When an O atom (bonded to H and C; donating an H bond to O) of intact adsorbed hexafluoroacetylacetone (enol) on aminated monoclinic HfO₂(001) (bridging NH₂: 3.8 nm⁻², bridging OH: 3.8 nm⁻²) (coverage 0.95 × 10¹⁴ cm⁻²) is calculated with PBEsol ΔSCF on r2SCAN+rVV10 geometries (remark: not checked against measurements; the surface is metastable, as it has a lower form; at best metastable, as a reacted form is lower; a bond of the surface opens), the core-electron binding-energy shift of O 1s relative to O bonded to H and C in Hhfac vapour is -2.98 eV.
When an O atom (bonded to 2 Ga at 1.84 to 1.88 Å and 1 In at 2.07 Å; 4.5 Å from the defect's centre; 4.3 Å into the amorphous InGaZnO4 from the other interface) at an O vacancy (charge +2; 6.5 Å into the amorphous InGaZnO4 from the interface) in a stack of amorphous HfO2 on amorphous InGaZnO4 is calculated with PBEsol ΔSCF on HSE06 geometries (remark: atoms' shifts narrowly missed their lab check; one small model of the interface), the O 1s binding energy shift relative to the average inside the defect-free amorphous InGaZnO₄ is 0.45 eV, the initial-state (IS) core-level shift ΔEIS of O 1s, with the mean binding energy inside the defect-free amorphous InGaZnO₄ taken as zero is 0.15 eV and the final-state contribution to the O 1s core-level shift relative to the mean line inside defect-free amorphous InGaZnO₄ is 0.30 eV.
When a pair made of a La monovacancy and Hf incorporated on the La sublattice (V_La–Hf_La) in hexagonal lanthanum sesquioxide (P-3m1) (charge -2, on the O site with 4 La at 2.37 to 2.45 Å, atom: O with 1 Hf at 2.09 Å and 3 La at 2.48 to 2.72 Å, 2.1 Å from the defect) is calculated with r2SCAN ΔSCF (remark: such values missed their lab check), the O 1s binding energy shift with respect to the corresponding site in the pristine bulk is 0.14 eV, the O 1s XPS chemical shift vs. the mean of all oxygen sites in the defect-free crystal is -0.12 eV, the initial-state component of the oxygen 1s XPS chemical shift, referenced to the same crystallographic site in the defect-free host is -0.12 eV and the final-state term of the O 1s CLS (referenced to the equivalent site in the defect-free bulk) is 0.26 eV.
We ran HSE06 ΔSCF on an O atom (bonded to 4 Hf at 2.17 to 2.24 Å; 3.1 Å from the defect's centre; 2.6 Å into the monoclinic HfO2 from the interface) at an O vacancy (charge -1; spin moment 1 μB; 0.8 Å into the monoclinic HfO2 from the interface) in a stack of m-HfO₂(001)/a-SiO₂ heterostructure (remark: atoms' shifts narrowly missed their lab check; one small model of the interface; the mean of any spin-split line) and found that its ΔEB(O 1s) relative to the same atom in the defect-free system is -0.29 eV.
When Sr on Hf's site in HfZrO4 (Pc) (polar orthorhombic phase, Hf and Zr in alternate (001) planes, charge 0, atom: O with 1 O at 1.49 Å, 1 Hf at 2.13 Å, 1 Zr at 2.19 Å and 1 Sr at 2.61 Å, 2.6 Å from the defect) is calculated with r2SCAN ΔSCF (remark: such values missed their lab check; less sure, as charge may have moved towards the hole), the O 1s binding energy shift with respect to the corresponding site in the pristine bulk is 3.09 eV, the O 1s XPS chemical shift vs. the mean of all oxygen sites in the defect-free crystal is 2.87 eV and the final-state term of the O 1s CLS (referenced to the equivalent site in the defect-free bulk) is -0.02 eV.
We ran HSE06 ΔSCF on an O atom (bonded to 1 Si at 1.62 Å and 2 Hf at 2.21 to 2.30 Å; 2.2 Å from the defect's centre; 5.3 Å into the amorphous HfSiO4 from the interface) at an O vacancy (charge 0; 5.7 Å into the amorphous HfSiO4 from the interface) in a stack of HfSiO₄ on (001) silicon (remark: atoms' shifts narrowly missed their lab check; one small model of the interface) and found that its O 1s binding energy shift relative to the average inside the defect-free amorphous HfSiO₄ is -0.57 eV.
When an O atom (bonded to 2 Si at 1.61 to 1.65 Å with an angle of 153°; 2.4 Å from the defect's centre; 0.3 Å into the amorphous Si4O5N2 from the interface) at interstitial H (charge -1; 1.0 Å into the Si from the interface) in a stack of Si₄O₅N₂ on (001) silicon is calculated with HSE06 ΔSCF (remark: atoms' shifts narrowly missed their lab check; one small model of the interface; a bond of the stack has broken), the ΔEB(O 1s) relative to the same atom in the defect-free system is -0.44 eV.
We ran HSE06 ΔSCF on r2SCAN geometries on an O atom (neighbours Ga at 1.86 Å (which has 4 O), Zn at 1.92 Å (4 O), In at 2.09 Å (6 O); 2.47 Å from the defect) at an O vacancy holding two H (charge 0; as two H on metals; the missing O was bonded to 1 In and 2 Ga; nearest metals Ga at 2.0 Å, Ga at 2.2 Å, In at 2.7 Å, In at 3.4 Å and In at 3.6 Å) in amorphous In-Ga-Zn oxide (In:Ga:Zn = 3:1:1) (remark: not checked against measurements; a learned potential made the glass) and found that its ΔBE(O 1s) relative to the O mean in the defect-free film is -0.25 eV.